DFT results

formula, symmetry, case, method, remark, result
Ga4BiAs3, "P-43m, #215", (100) surface, r2SCAN+rVV10, -, specific surface energy 0.85 J m-2
Hg3As4O12I2, "P-1, #2", -, r2SCAN+rVV10, -, atomic volume 16.5 Å^3/atom
Sr2N, "R-3m, #166", (01-18) surface, r2SCAN+rVV10, -, specific surface energy 0.69 J m-2
Tl2OsO5, "P6_3/m, #176", -, r²SCAN, -, calculated density 8.25 g/cm³; energy above the convex hull of competing phases -38 meV atom⁻¹; cohesive energy Ec 4.33 eV per atom
BaHgTe2, I4/mcm, -, r2SCAN+rVV10, -, formation enthalpy -1.09 eV per atom
NiCu2Sn4, "C2/m, #12", -, r²SCAN, -, formation enthalpy -0.02 eV per atom
Nb3W2Si3C, "P6_3/mcm, #193", (11-22) surface, r2SCAN+rVV10, -, specific surface energy 2.65 J m-2
MgZrAs2, "P6_3mc, #186", -, r²SCAN, -, atomic volume 20.8 Å^3/atom
(H3O)CdCl2F, "P-3m1, #164", -, r2SCAN+rVV10, -, elastic shear modulus 10 GPa; modulus of elasticity 27 GPa
CsScO2, "P6_3/mmc, #194", -, G0W0@r2SCAN, -, calculated G₀W₀ quasiparticle band gap 4.47 eV
VP2O7, P-1, -, r2SCAN+U, -, formation enthalpy -2.46 eV per atom
OsInGa2, "Pmn2_1, #31", (210) surface, r2SCAN+rVV10, -, vacuum work function 4.42 eV
Zn7Al22O40, C2, -, r²SCAN, -, incompressibility 201 GPa
BaSb2Te4, "R-3m, #166", -, r2SCAN+rVV10, -, calculated density 5.91 g/cm³; energy above the convex hull of competing phases 96 meV atom⁻¹; cohesive energy Ec 3.13 eV per atom
Sm6ReO12, "R-3, #148", -, r²SCAN, 4f moments left out; the magnetic order is undecided, total magnetic moment per atom 0.05 μB per atom
Bi4TeS5, P2/m, -, HSE06, -, calculated minimum direct band gap 1.47 eV